First-principles data

ωB97X-D3(BJ) run on NbBr5 + AlH3 → NbHBr4 + AlH2Br TS (ligand exchange, gas phase), singlet pathway, elementary step 2 of 2 finished: r(Nb–Br) of the scissile bond = 2.78 Å, Mayer bond order (MBO) of the Nb–Br bond cleaved during the reaction = 0.55, r(Al–H) of the scissile bond = 1.87 Å, Mayer bond order (MBO) of the Al–H bond cleaved during the reaction = 0.23, Nb–H distance (bond formed in the reaction) = 1.75 Å, Nb–H Mayer BO (bond made in the reaction) = 0.69
ωB97X-D3(BJ) run on gas-phase insertion pathway from NbBr5 + SiF2 to Nb(SiBrF2)Br4 finished: interatomic distance of the former Nb–Br bond in the product = 3.14 Å, Mayer bond index for the cleaved Nb-Br bond in the product = 0.30, new Nb–Si bond length in the product = 2.54 Å, Mayer bond order of the new Nb-Si bond in the product = 0.94, new Si–Br bond length in the product = 2.23 Å, Mayer bond order of the new Si-Br bond in the product = 1.05
ωB97X-D3(BJ) run on initial complex formed between NbBr5 and N2H4 in the gas phase before protolytic cleavage to Nb(NH2NH)Br4 and HBr, singlet state finished: r(Nb–Br) of the scissile bond = 2.47 Å, Mayer bond order (MBO) of the Nb–Br bond cleaved during the reaction = 1.12, r(H–N) of the scissile bond = 1.02 Å, Mayer bond order (MBO) of the H–N bond cleaved during the reaction = 0.98, Nb–N distance (bond formed in the reaction) = 2.35 Å, Nb–N Mayer BO (bond made in the reaction) = 0.54
ωB97X-D3(BJ) run on the transition state of the gas-phase protolysis NbBr5 + HI → NbBr4I + HBr, singlet path finished: interatomic distance R(Nb-Br) of the cleaving bond = 2.71 Å, Mayer bond order of the scissile niobium–bromine bond = 0.70, interatomic distance R(H-I) of the cleaving bond = 1.83 Å, Mayer bond order of the scissile hydrogen–iodine bond = 0.51, d(Nb–I) of the forming bond = 2.92 Å, forming-bond Nb-I Mayer BO = 0.72
ωB97X-D3(BJ) run on metathesis reaction NbBr5 + Al(CH3)3 → Nb(CH3)Br4 + Al(CH3)2Br in the gas phase finished: Nb–Br bond distance (reacting bond, first reactant) = 2.45 Å, Mayer's bond order for the reacting niobium-bromine bond in the first-listed reactant = 1.16, Nb Hirshfeld charge (first reactant) = 0.61 e, R_Al–C (reacting bond in reactant 2) = 1.96 Å, Mayer's bond order for the reacting aluminum-carbon bond in the second-listed reactant = 1.05, Hirshfeld partial charge on the Al atom of the second reactant = 0.59 e
ωB97X-D3(BJ) run on NbBr5 + Al(C2H5)3 → Nb(C2H5)Br4 + Al(C2H5)2Br TS (ligand exchange, gas phase), singlet pathway, elementary step 2 of 2 finished: r(Nb–Br) of the scissile bond = 2.83 Å, Mayer bond order (MBO) of the Nb–Br bond cleaved during the reaction = 0.51, r(Al–C) of the scissile bond = 2.61 Å, Mayer bond order (MBO) of the Al–C bond cleaved during the reaction = 0.11, Nb–C distance (bond formed in the reaction) = 2.23 Å, Nb–C Mayer BO (bond made in the reaction) = 0.94
ωB97X-D3(BJ) run on gas-phase reaction NbBr5 + HCOOH → Nb(HCOO)Br4 + HBr finished: Nb–Br bond distance (reacting bond, first reactant) = 2.45 Å, Mayer's bond order for the reacting niobium-bromine bond in the first-listed reactant = 1.16, Nb Hirshfeld charge (first reactant) = 0.61 e, R_H–O (reacting bond in reactant 2) = 0.97 Å, Mayer's bond order for the reacting hydrogen-oxygen bond in the second-listed reactant = 0.95
ωB97X-D3(BJ) run on prereaction complex for the insertion NbBr5(g) + SiH2(g) → Nb(SiH2Br)Br4(g), singlet state finished: r(Nb–Br) of the scissile bond = 2.66 Å, Mayer bond order (MBO) of the Nb–Br bond cleaved during the reaction = 0.66, Nb–Si distance (bond formed in the reaction) = 3.18 Å, Nb–Si Mayer BO (bond made in the reaction) = 0.30, Si–Br distance (bond formed in the reaction) = 2.41 Å, Si–Br Mayer BO (bond made in the reaction) = 0.72